Calculated properties

AgSbS2 (silver antimony sulfide) (No. 5) | DFT-r2SCAN | average electron effective mass 0.35 m_0
Cs2InAlF6 (Fm-3m) | r²SCAN+rVV10 | ρ_calc 4.85 g/cm^3 | signed distance to the hull of all other phases (positive above) 28 meV/atom | cohesive energy 4.53 eV atom⁻¹